When the (001) surface of Mn2IF3 [C2] is calculated with r2SCAN+U, the surface energy is 0.11 J/m². When the (001) surface of FeMoF6 [Pmn21] is calculated with r2SCAN+U, the surface energy is 0.48 J/m². We ran r2SCAN meta-GGA on the (311) face of cubic BiBaO₃ [#225] (remark: perhaps lowered by a distortion) and found that its surface energy is 0.62 J/m². We ran r2SCAN meta-GGA on the (0001) surface of Mo2C [P-31m] and found that its surface energy is 2.98 J/m². We ran r2SCAN+rVV10 on the (111) face of MgBaP₂ [#62] (remark: perhaps lowered by a distortion) and found that its surface energy is 0.72 J/m². We ran r2SCAN meta-GGA on the (210) face of ordered Ba₁.₅Sr₀.₅AlOsO₆ [#224] (remark: perhaps lowered by a distortion) and found that its surface energy is 1.47 J/m². When the (133̄) face of TlNaBr₄ [#14] is calculated with r2SCAN+rVV10, the surface energy is 0.15 J/m². When the (121̄) face of SnCdSb₂ [#14] is calculated with r2SCAN+rVV10, the surface energy is 0.36 J/m².